Simulation summary

Co2 Ho1 Si2 [I4/mmm]
functional: GGA-PBE
mean atomic volume: 15 Å³ per atom

Cs2BiNpO6 [Fm-3m]
functional: r²SCAN
mean atomic volume: 17 Å³ per atom